First-principles data

According to MACE-MPA-0 (machine-learned potential), Ba9Bi2AsO3 in P-3m1 has a G_VRH of 10.42 GPa, a Young's modulus (Voigt–Reuss–Hill average) of 27.91 GPa, an ω_max(Γ) of the simulation cell of 202.6 cm⁻¹, a Ba3BiO–Ba3AsO mixing energy (Pm-3m endmembers as reference) of 0.421 meV/atom, a polycrystalline Poisson's ratio ν (Hill average) of 0.339 and an isotropic aggregate V_P of 2.714 km s⁻¹.
According to PET-OMat-S+D3(BJ) (machine-learned potential), AuCaCuSe4Si in #5 has a G_VRH of 12.36 GPa, a Young's modulus (Voigt–Reuss–Hill average) of 33.81 GPa, an ω_max(Γ) of the simulation cell of 406.6 cm⁻¹, a polycrystalline Poisson's ratio ν (Hill average) of 0.367, an isotropic aggregate V_P of 3.129 km s⁻¹ and a transverse sound velocity v_t of the polycrystalline aggregate of 1.433 km s⁻¹.
According to PET-OMat-S (machine-learned potential), Ba2SrCaBi2 in P-4m2 has a G_VRH of 12.40 GPa, a Young's modulus (Voigt–Reuss–Hill average) of 31.25 GPa, a BaCaBi–BaSrBi mixing energy (P4/nmm endmembers as reference) of 2.885 meV/atom, a polycrystalline Poisson's ratio ν (Hill average) of 0.260, an isotropic aggregate V_P of 2.658 km s⁻¹ and a transverse sound velocity v_t of the polycrystalline aggregate of 1.514 km s⁻¹.
At the PET-MAD-S 1.6 (machine-learned potential) level, Mg3SSe2SnTe in #8 shows a G_VRH of 28.77 GPa, a Young's modulus (Voigt–Reuss–Hill average) of 72.45 GPa, an ω_max(Γ) of the simulation cell of 280.3 cm⁻¹, a Mg3SnSSe3–Mg3SnSTe3 mixing energy (Cm endmembers as reference) of 13.63 meV/atom, a polycrystalline Poisson's ratio ν (Hill average) of 0.259 and an isotropic aggregate V_P of 4.407 km s⁻¹.
At the PET-MAD-S 1.6 (machine-learned potential) level, the Rh-Pd-Zn-Al compound RhPdZnAl in #99 shows a G_VRH of 71.71 GPa, a Young's modulus (Voigt–Reuss–Hill average) of 186.2 GPa, a C11 of 222.4 GPa, a C12 of 127.8 GPa, a C13 of 122.3 GPa and a C33 of 199.3 GPa.
According to PET-MAD-S 1.6+D3(BJ) (machine-learned potential), Hf3ZrS2Se6 in Pm has a G_VRH of 22.08 GPa, a Young's modulus (Voigt–Reuss–Hill average) of 54.35 GPa and a polycrystalline Poisson's ratio ν (Hill average) of 0.231.
At the PET-OMAD-S (machine-learned potential) level, SrAgAl6 in P4/mmm shows a G_VRH of 29.70 GPa, a Young's modulus (Voigt–Reuss–Hill average) of 76.77 GPa, a C11 of 94.00 GPa, a C12 of 33.89 GPa, a C13 of 49.26 GPa and a C33 of 107.5 GPa.
According to GGA-PBEsol, As2BaHfO8 in #147 has a G_VRH of 28.27 GPa, a Young's modulus (Voigt–Reuss–Hill average) of 66.09 GPa, a C11 of 63.75 GPa and a C12 of 0.08 GPa.